Simulation summary

Within r2SCAN molecular dynamics, the recoil ejection of SiCl3 from the surface of surface obtained by adding 6.8 HCl units per nm² to clean Si(100) with p(2×2) dimer buckling (kick along the outward normal to the group SiCl3 as a whole, which has 1 Si-Si bond to the surface and whose Si lies 1.03 Å below the highest atom, 1.18 nm² cell at 0 K, one trajectory after a recoil of 4.343 eV) is found to have a magnetic moment within the SiCl3's atomic spheres (at 22.79 fs) of 0.00 μB, a magnetic moment within the SiCl3's atomic spheres (at 44.79 fs) of 0.00 μB, a magnetic moment within the SiCl3's atomic spheres (at 73.39 fs) of 0.00 μB, a magnetic moment within the SiCl3's atomic spheres (at 112.99 fs) of 0.00 μB and a magnetic moment within the SiCl3's atomic spheres (at 200.99 fs) of 0.52 μB.